DFT results

Formula & System & Method & Remark & Molecular adsorption energy (negative if bound) [eV] \\
\hline
bare TiN(100) & MoCl5 adsorbed on a full inhibitor layer of butylamine (bound by BuNH2 → C4H10N* + ½ H2; 5.6 per nm²), less one molecule per cell,, 1.78 nm² cell & optB88-vdW//r²SCAN+rVV10 & not checked against measurements & -2.86 \\